Task: estimate the BEEF-vdW result for ordered HgSe₀.₈Te₀.₂ (R3m, no. 160) (remark: doubtful: it includes the strain energy of another functional's geometry).
Answer: ΔEf -0.05 eV atom⁻¹

Q: What does r²SCAN-L give for TiCo₇ (Fm3̄m, no. 225) (remark: doubtful: it includes the strain energy of another functional's geometry)?
A: The ΔEf is -0.07 eV atom⁻¹.

Task: estimate the PET-OMat-S (machine-learned potential) result for RbAg₂AuSe₂ (C2/m, no. 12).
Answer: ΔEf -0.48 eV atom⁻¹

Task: estimate the MACE-MPA-0 (machine-learned potential) result for Ca4Zr3O10 (I4/mmm).
Answer: ΔEf -3.21 eV atom⁻¹

Q: What does PET-OMat-S (machine-learned potential) give for CoRh (Pnma, no. 62)?
A: The ΔEf is 0.04 eV atom⁻¹.

Task: estimate the DFT-PBEsol result for ZrVMoGa4 (I-4m2).
Answer: ΔEf -0.41 eV atom⁻¹

Q: What does r²SCAN+rVV10 give for Sn2MgO3 (P21/m)?
A: The ΔEf is -1.81 eV atom⁻¹.

Task: estimate the MS-B86bl result for HfTi₃MoS₁₀ (P3m1, no. 156) (remark: doubtful: it includes the strain energy of another functional's geometry).
Answer: ΔEf -1.11 eV atom⁻¹